{"formula": "HfTaN3", "sg": "Cmcm", "xc": "r2SCAN", "volume [Å³ per atom]": 11.0}
{"formula": "triclinic SnIn2S5", "sg": "P-1, triclinic", "xc": "r2SCAN+rVV10", "volume [Å³ per atom]": 23.2}